Computed values

Ni3Cu in I4/mmm, +3% uniaxial strain along [110] / DFT (PBE) / electronic density of states near the Fermi level (within about 0.2 eV) 1.231 states/eV per atom / mean Fermi velocity ⟨v_F⟩ 2.093 10⁵ m/s / spin polarisation near the Fermi level -68.13 % / maximum site-projected spin moment 0.567 Bohr magnetons / elastic strain energy 5.521 meV per atom / applied uniaxial stress (σ > 0 for tension) 5.018 GPa
hexagonal NbSSe in P-6m2, hexagonal / PBE+D3(BJ) / electronic density of states near the Fermi level (within about 0.2 eV) 0.898 states/eV per atom
Ti2HfCN2 in I4/mmm / LAK / electronic density of states near the Fermi level (within about 0.2 eV) 0.360 states/eV per atom
rhombohedral Hf2N5NbTi2 in R3m, rhombohedral / DFT-LDA / electronic density of states near the Fermi level (within about 0.2 eV) 0.369 states/eV per atom